We ran r2SCAN meta-GGA on Zr<sub>2</sub>Ti<sub>2</sub>SnSb (space group I4mm) and found that its DOS near E<sub>F</sub> (about ±0.2 eV) is 0.779 states/eV per atom.
When TaMnRu<sub>2</sub> (space group P4/mmm) is calculated with DFT (PBEsol), the DOS near E<sub>F</sub> (about ±0.4 eV) is 0.599 states/eV per atom, the spin polarization near E<sub>F</sub> is 36.01 % and the maximum atom-resolved spin moment is 3.315 μB.
We ran HSEsol on ZrNbWPd (space group Immm) and found that its DOS near E<sub>F</sub> (about ±0.2 eV) is 0.572 states/eV per atom.
We ran DFT (PBEsol) on CrNbC<sub>2</sub> (space group Pmm2) and found that its bulk modulus B<sub>0</sub> is 308 GPa.
When Cu<sub>3</sub>TaSe<sub>3</sub>Te (space group R3m) is calculated with PET-OMat-S (machine-learned potential), the heat of formation is -0.5 eV/atom.
When VRu3 (space group Pm-3m) is calculated with r2SCAN meta-GGA, the density is 10.93 g/cm3, the average nearest-neighbor distance is 2.670 Å, the cell parameter a is 3.776 Å and the mean bond length between the Ru site and its 12 nearest neighbours is 2.670 Å.
When Lu2Pb2O7 (space group Fd-3m) is calculated with DFT (PBEsol) (remark: without LO-TO splitting), the highest Γ-point phonon frequency is 638 cm⁻¹.
We ran WC on ScRhGa<sub>5</sub> (space group P4/mmm) and found that its DOS near E<sub>F</sub> (about ±0.2 eV) is 0.300 states/eV per atom.